Simulation summary

Compound & Space group & System & Functional & Remark & Energy of the lowest plasmon for the best-conducting or the mean polarisation [eV] \\
\hline
B2 ScAl & - & - & r2SCAN, for the best-conducting or the mean polarisation & - & 14.53 \\
ThSiSe & I4/mmm & - & r2SCAN+rVV10, for the best-conducting or the mean polarisation & above a zero of ε1 at 1.41 eV that is too damped to count & 17.12 \\
yttrium monocarbide & C2/m & - & r2SCAN+rVV10, for the best-conducting or the mean polarisation & - & 13.83 \\
CaIn7Sn & Fmm2 & wavelength: 633, thickness: 10 & PBEsol, for the best-conducting or the mean polarisation & - & 11.26 \\